Computed values

Rb2ZnI3Cl (space group Immm) by SevenNet-l3i5 (machine-learned potential) (remark: without LO-TO splitting) -> top optical phonon 112 cm-1